| Compound | System | Method | Remark | Result |
|---|---|---|---|---|
| graphite(0001) surface | one impact of a neutral 14 eV Ar atom, incidence angle 45° from the surface normal, impact parameters 1.90 and 0.92 Å to two top-layer C atoms, slab at 0 K, at peak force on the projectile | r2SCAN molecular dynamics | one trajectory, not a mean | F_net on the projectile 11.9 eV/Å; projectile distance to the closest carbon atom 2.01 Å; instantaneous penetration depth of the projectile from the topmost host atom (negative above it) -1.72 Å; E_k(projectile) 7.60 eV |
| clean CoSi2(111) surface with Si–Co–Si trilayer termination | C atom (bonded to 3 H and N; one of 4 alike) of intact adsorbed SiMe2(NMe2)2, adsorption density 0.91 nm⁻² | PBEsol ΔSCF on r2SCAN+rVV10 geometries | not checked against measurements; the hole is probably overscreened in this small cell | C 1s CLS (reference: C bonded to 3 H and N in gaseous BDMADMS, adsorbate-free surface WF added) 0.00 eV |
| free pair of neutral tantalum atoms | lowest electronic state found, unrestricted calculation | scalar-relativistic LDA | unlike r2SCAN's | excess of α over β electrons at an interatomic distance of 1.8 Å 2; excess of α over β electrons at an interatomic distance of 2 Å 2 |
| bare Mo(110) | Br atom (bonded to Hf, and to Mo of the surface; one of 2 alike) of intact adsorbed HfBr4, coverage 0.89 per nm² | r2SCAN ΔSCF on r2SCAN+rVV10 geometries | its lab check passed, but had no case like this; partly dissociated, with a bond stretched by over 18% | Br 3d5/2 core-electron binding energy (CEBE) from E_F on a scale anchored to one measured line 69.53 eV |